First-principles data

r2SCAN+rVV10 predicts that OH-covered am-Al2O3 in a rearranged geometry, with 1.8 × 10¹⁴ OH/cm² replaced by Cl (1.11 nm^2 surface supercell) (remark: a rebuilt layer, which a real surface needn't reach; from a provisional projection; one patch of a glass that a learned potential made) has an average Cl–Al ICOHP of added Cl bonded to 1 Al of -6.97 eV and an average Cl–Al ICOBI of added Cl atoms coordinated to 1 Al of 0.79.